Simulation summary

EAM (force field) run on Ta7Ni6 (space group R-3m) finished: bulk modulus B_0 = 149 GPa
hybrid DFT (HSE06) run on WVO4 (space group I41md) finished: bulk modulus B_0 = 271 GPa
PET-OMAD-S (machine-learned potential) run on Sc8P4SeS3 (space group Fmm2) finished: bulk modulus B_0 = 99 GPa
rVV10 run on PtSnMoS6 (space group P312, trigonal) finished: bulk modulus B_0 = 39 GPa